With LAK + Landauer transport, we obtain for Ag at the Σ5 [001] symmetric tilt grain boundary with (210) boundary plane in fcc Rh (sitting substitutionally on Rh positions, solute excess counted as 6.19 solute atoms per nm²) (remark: the same calculation in r2SCAN missed its lab check on pure metals' clean boundaries; may not be converged) a ΔRA relative to the clean boundary of 0.254 fΩ m², a specific resistance of 0.555 fΩ m², a mean probability of electron backscattering at the interface of 56.9 % and an area-normalized Landauer conductance of 1.024 ×10¹⁵ S/m². With LAK + Landauer transport, we obtain for interstitial B at the (101) twin boundary of C54-TiSi₂ (2.49 solute atoms per nm², with a the shortest axis and c the longest) (remark: the same calculation in r2SCAN missed its lab check on pure metals' clean boundaries; the solute hardly binds there; the solute's site lies off the boundary plane; may not be converged) a ΔRA relative to the clean boundary of 0.65 fΩ m², a specific resistance of 1.62 fΩ m², a mean probability of electron backscattering at the interface of 51.1 % and an area-normalized Landauer conductance of 0.3164 ×10¹⁵ S/m². With PBEsol + Landauer transport, we obtain for substitutional Si on the Al site at the Σ7(321)[1̄11] symmetric tilt grain boundary in CsCl-type NiAl (segregant areal density 1.09 nm^-2) (remark: the same calculation in r2SCAN missed its lab check on pure metals' clean boundaries; may not be converged) a ΔRA relative to the clean boundary of 0.029 fΩ m², a specific resistance of 0.738 fΩ m², a mean probability of electron backscattering at the interface of 43.6 % and an area-normalized Landauer conductance of 0.5907 ×10¹⁵ S/m². Calculations on interstitial H at the asymmetric 52.2° grain boundary (3 -4 0)/(2 -11 10) (Σ75) in bcc Mo (site ranked 3 of 210 from the most stable by a learned potential, 0.67 solute atoms per nm²) with PBEsol + Landauer transport (remark: the same calculation in r2SCAN missed its lab check on pure metals' clean boundaries) yield a ΔRA relative to the clean boundary of 0.006 fΩ m², a specific resistance of 0.912 fΩ m², a mean electron reflection probability for incidence from the (3 4̄ 0) grain of 52.9 %, a mean electron reflection probability for incidence from the (2 1̄1 10) grain of 52.2 % and an area-normalized Landauer conductance of 0.5766 ×10¹⁵ S/m². Calculations on B impurity at the hcp Ru (101̄2)[12̄10] symmetric tilt GB (interstitial dopant, areal concentration 1.46×10¹⁸ m⁻²) with PBEsol + Landauer transport (remark: the same calculation in r2SCAN missed its lab check on pure metals' clean boundaries; may not be converged) yield a ΔRA relative to the clean boundary of -0.016 fΩ m², a specific resistance of 0.528 fΩ m², a mean probability of electron backscattering at the interface of 47.8 % and an area-normalized Landauer conductance of 0.9048 ×10¹⁵ S/m². With LAK + Landauer transport, we obtain for Si in fcc Ir (at the Σ7 (321)[1̄11] STGB) (sitting substitutionally on Ir positions, solute excess counted as 3.62 solute atoms per nm²) (remark: the same calculation in r2SCAN missed its lab check on pure metals' clean boundaries; the solute changed the boundary's structure; the functionals differ widely on the added resistance; may not be converged) a ΔRA relative to the clean boundary of -0.093 fΩ m², a specific resistance of 0.723 fΩ m², a mean probability of electron backscattering at the interface of 58.8 % and an area-normalized Landauer conductance of 0.8132 ×10¹⁵ S/m². Calculations on interstitial C at the asymmetric 31° grain boundary (-5 -3 4)/(-3 2 1) in θ-CuAl2 (site ranked 1 of 95 from the most stable by a learned potential, 0.91 solute atoms per nm²) with r2SCAN + Landauer transport (remark: this method missed its lab check on pure metals' clean boundaries) yield a ΔRA relative to the clean boundary of 0.105 fΩ m², a specific resistance of 1.10 fΩ m², a mean electron reflection probability for incidence from the (5̄ 3̄ 4) grain of 51.9 %, a mean electron reflection probability for incidence from the (3̄ 2 1) grain of 50.4 % and an area-normalized Landauer conductance of 0.4629 ×10¹⁵ S/m². Calculations on O at the Σ3(111)[11̄0] coherent twin boundary in fcc Cu (interstitial dopant, areal concentration 1.51×10¹⁸ m⁻²) with r2SCAN + Landauer transport (remark: this method missed its lab check on pure metals' clean boundaries; may not be converged) yield a ΔRA relative to the clean boundary of 0.175 fΩ m², a specific resistance of 0.201 fΩ m², a mean probability of electron backscattering at the interface of 18.3 % and an area-normalized Landauer conductance of 0.9111 ×10¹⁵ S/m². With PBEsol + Landauer transport, we obtain for S substituting for Al at the Σ3 (112)[11̄0] symmetric tilt grain boundary in CsCl-type RuAl (segregant areal density 4.59 nm^-2) (remark: the same calculation in r2SCAN missed its lab check on pure metals' clean boundaries; may not be converged) a ΔRA relative to the clean boundary of 0.314 fΩ m², a specific resistance of 0.936 fΩ m², a mean probability of electron backscattering at the interface of 56.1 % and an area-normalized Landauer conductance of 0.6000 ×10¹⁵ S/m². With PBEsol + Landauer transport, we obtain for Sn substituting for Si at the Σ11 (113)[1-10] symmetric tilt grain boundary in fluorite CoSi2 (1.07 solute atoms per nm²) (remark: the same calculation in r2SCAN missed its lab check on pure metals' clean boundaries; may not be converged) a ΔRA relative to the clean boundary of -0.010 fΩ m², a specific resistance of 1.86 fΩ m², a mean probability of electron backscattering at the interface of 60.1 % and an area-normalized Landauer conductance of 0.3234 ×10¹⁵ S/m². Calculations on hydrogen occupying interstitial sites at the (011) twin boundary of MnP-structured NiSi (segregant areal density 3.01 nm^-2) with PBEsol + Landauer transport (remark: the same calculation in r2SCAN missed its lab check on pure metals' clean boundaries; may not be converged) yield a ΔRA relative to the clean boundary of 0.080 fΩ m², a specific resistance of 1.86 fΩ m², a mean probability of electron backscattering at the interface of 51.4 % and an area-normalized Landauer conductance of 0.2769 ×10¹⁵ S/m².